Calculated properties

## Mo2 Nb6 Pt3 W1 (space group Immm, #71)
DFT-PBEsol results
volume: 16 Å³ per atom

## CdMoF6 (space group R-3)
DFT-r2SCAN results
remark: doubtful: two programs disagree under PBEsol
theoretical density: 4.540 g/cm3
unit cell dimension a: 5.219 Å

## Ge2 Pb3 Sn5 (space group Imm2, #44)
HISS results
calculated energy gap: 0.0 eV

## Ag1 Ga1 Ti1 (space group P4/nmm, #129)
PBEsol+DMFT results
largest long-lived d-shell local moment in the paramagnetic state: 0.241 Bohr magnetons
instantaneous d-shell moment (maximum over sites): 1.663 Bohr magnetons
QP mass enhancement: 1.220